When triclinic CoIr$_3$P$_4$Sb$_4$ in P1 is calculated with r²SCAN, the energy of formation is -0.6 eV per atom.
When tetragonal InScZr in I4mm is calculated with GGA-PBEsol, the energy of formation is -0.3 eV per atom.
We ran PET-OMat-S (machine-learned potential) on orthorhombic C$_6$HfTa$_6$V$_2$ in Immm and found that its energy of formation is -0.6 eV per atom.
We ran WC on monoclinic Ge$_5$SiTaTi$_2$ in C2 (remark: doubtful: it includes the strain energy of another functional's geometry) and found that its energy of formation is -0.5 eV per atom.
When orthorhombic MoO$_8$TiV$_2$ in Cmm2 is calculated with r²SCAN, the energy of formation is -2.7 eV per atom.
We ran GGA-PBEsol on KRb2Sn2Cl8 in P-1 and found that its energy of formation is -1.4 eV per atom.
We ran r²SCAN on hexagonal CN$_2$Nb$_3$ in P$\bar{6}$2m and found that its energy of formation is -1.0 eV per atom.
We ran r²SCAN on Cu2ZnGeTeSe3 in P1 and found that its energy of formation is -0.4 eV per atom.